Compound, Symmetry, System, Method, Total magnetic moment per atom [μB/atom]
intermetallic MnZn12, Im-3, -, GGA-PBEsol, 0.2
intermetallic CrCo3, Pm-3m, same cell size and shape as CrPd3, r²SCAN, 1.3
Hf2VS2Se3Te, Cm, -, vdW-DF-cx, 0.1
NbMoSeTe3, P3m1, "+3% (0001) biaxial strain, out-of-plane dimension fixed", HSE06, 0.2